DFT results

amorphous Hf59Ti41 oxide was studied in r2SCAN+rVV10 (remark: a learned potential made the glass), where its harmonic heat capacity at 100 K equals 0.139 J/(g K), its harmonic heat capacity at 150 K equals 0.214 J/(g K), its harmonic heat capacity at 200 K equals 0.275 J/(g K), its harmonic heat capacity at 250 K equals 0.320 J/(g K), its harmonic heat capacity at 300 K equals 0.354 J/(g K) and its harmonic heat capacity at 400 K equals 0.397 J/(g K).
Within r2SCAN+rVV10, amorphous Sn58In24Mg18 oxide (remark: a learned potential made the glass) is found to have a harmonic heat capacity at 100 K of 0.163 J/(g K), a harmonic heat capacity at 150 K of 0.248 J/(g K), a harmonic heat capacity at 200 K of 0.315 J/(g K), a harmonic heat capacity at 250 K of 0.365 J/(g K), a harmonic heat capacity at 300 K of 0.401 J/(g K) and a harmonic heat capacity at 400 K of 0.446 J/(g K).
amorphous 42.9Al$_2$O$_3$–47.1MgO–10SiO$_2$ (mol%) was studied in r2SCAN+rVV10 (remark: a learned potential made the glass), where its harmonic heat capacity at 100 K equals 0.246 J/(g K), its harmonic heat capacity at 150 K equals 0.429 J/(g K), its harmonic heat capacity at 200 K equals 0.586 J/(g K), its harmonic heat capacity at 250 K equals 0.714 J/(g K), its harmonic heat capacity at 300 K equals 0.814 J/(g K) and its harmonic heat capacity at 400 K equals 0.950 J/(g K).
Within r2SCAN+rVV10, amorphous Si$_{0.39}$Y$_{0.36}$Al$_{0.25}$O$_{1.233}$N$_{0.308}$ (remark: a learned potential made the glass) is found to have a harmonic heat capacity at 100 K of 0.208 J/(g K), a harmonic heat capacity at 150 K of 0.330 J/(g K), a harmonic heat capacity at 200 K of 0.429 J/(g K), a harmonic heat capacity at 250 K of 0.509 J/(g K), a harmonic heat capacity at 300 K of 0.573 J/(g K) and a harmonic heat capacity at 400 K of 0.662 J/(g K).
Within r2SCAN+rVV10, amorphous B$_{46}$H$_{27}$N$_{27}$ (density 2.363 g/cm³) (remark: a learned potential made the glass; the glass is under strong stress) is found to have a harmonic heat capacity at 100 K of 0.152 J/(g K), a harmonic heat capacity at 150 K of 0.337 J/(g K), a harmonic heat capacity at 200 K of 0.552 J/(g K), a harmonic heat capacity at 250 K of 0.773 J/(g K), a harmonic heat capacity at 300 K of 0.985 J/(g K) and a harmonic heat capacity at 400 K of 1.35 J/(g K).
Within DFT-r2SCAN, amorphous Zr$_{56}$B$_{25}$Ir$_{14}$Si$_5$ (remark: a learned potential made the glass) is found to have a harmonic heat capacity at 500 K of 0.287 J/(g K) and a harmonic heat capacity at 600 K of 0.292 J/(g K).
amorphous 12.1Na$_2$O–13.5K$_2$O–15.9BaO–4.3Al$_2$O$_3$–54.2P$_2$O$_5$ (mol%) was studied in r2SCAN+rVV10 (remark: a learned potential made the glass), where its harmonic heat capacity at 500 K equals 0.819 J/(g K) and its harmonic heat capacity at 600 K equals 0.864 J/(g K).
amorphous Si$_{0.74}$Mg$_{0.18}$B$_{0.08}$O$_{1.407}$N$_{0.248}$ was studied in r2SCAN+rVV10 (remark: a learned potential made the glass; the cells have voids), where its harmonic heat capacity at 100 K equals 0.256 J/(g K), its harmonic heat capacity at 150 K equals 0.416 J/(g K), its harmonic heat capacity at 200 K equals 0.552 J/(g K), its harmonic heat capacity at 250 K equals 0.666 J/(g K), its harmonic heat capacity at 300 K equals 0.761 J/(g K) and its harmonic heat capacity at 400 K equals 0.904 J/(g K).
amorphous Si$_{0.62}$Mg$_{0.17}$Y$_{0.11}$B$_{0.1}$O$_{1.255}$N$_{0.314}$ was studied in r2SCAN+rVV10 (remark: a learned potential made the glass), where its harmonic heat capacity at 500 K equals 0.898 J/(g K) and its harmonic heat capacity at 600 K equals 0.954 J/(g K).
Within r2SCAN+rVV10, amorphous 79.5ZrO$_2$–20.5Al$_2$O$_3$ (mol%) (remark: a learned potential made the glass) is found to have a harmonic heat capacity at 500 K of 0.627 J/(g K) and a harmonic heat capacity at 600 K of 0.651 J/(g K).
amorphous Co65B20Si15 was studied in DFT-r2SCAN (remark: a learned potential made the glass), where its harmonic heat capacity at 100 K equals 0.220 J/(g K), its harmonic heat capacity at 150 K equals 0.327 J/(g K), its harmonic heat capacity at 200 K equals 0.396 J/(g K), its harmonic heat capacity at 250 K equals 0.440 J/(g K), its harmonic heat capacity at 300 K equals 0.470 J/(g K) and its harmonic heat capacity at 400 K equals 0.504 J/(g K).
Within r2SCAN+rVV10, amorphous Sb27In9Se54S10 (remark: a learned potential made the glass) is found to have a harmonic heat capacity at 500 K of 0.276 J/(g K) and a harmonic heat capacity at 600 K of 0.277 J/(g K).